Simulation summary

r2SCAN run on cubic TiMnFeGa (F-43m) finished: net magnetic moment = 1.1 μB per atom
r2SCAN run on orthorhombic LaMnB4 (Pbam) finished: net magnetic moment = 0.0 μB per atom
r2SCAN run on orthorhombic Eu2Au3Al4Si2 (Cmmm) finished: net magnetic moment = 0.0 μB per atom
r2SCAN run on monoclinic Eu2Ta2O7Cl2 (C2/m) finished: net magnetic moment = 0.9 μB per atom
r2SCAN+U run on tetragonal Cs2BaNp2O7 (I4/mmm) finished: net magnetic moment = 0.0 μB per atom
r2SCAN run on monoclinic AgClF (C2/c) finished: net magnetic moment = 0.0 μB per atom
r2SCAN+U run on rhombohedral UPu6O12 (R-3) finished: net magnetic moment = 1.6 μB per atom
r2SCAN+U run on monoclinic MnGa2MoO6 (C2/c) finished: net magnetic moment = 0.0 μB per atom
r2SCAN+U run on ZnNi4O8 (R-3m) finished: net magnetic moment = 0.0 μB per atom
r2SCAN run on monoclinic Mg2Co3 (C2/m) finished: net magnetic moment = 1.0 μB per atom
r2SCAN run on cubic Y6In2C (Fm-3m) finished: net magnetic moment = 0.1 μB per atom
r2SCAN run on orthorhombic CeEuPt2Ge4 (Amm2) finished: net magnetic moment = 0.0 μB per atom
r2SCAN+U run on cubic SrUF6 (Fm-3m) finished: net magnetic moment = 0.2 μB per atom
r2SCAN+rVV10 run on monoclinic NaUBr6 (C2/c) finished: net magnetic moment = 0.0 μB per atom
r2SCAN+U run on cubic Rb2CdNiF6 (Fm-3m) finished: net magnetic moment = 0.0 μB per atom
r2SCAN run on tetragonal La3Zn2Ga (P4/mmm) finished: net magnetic moment = 0.1 μB per atom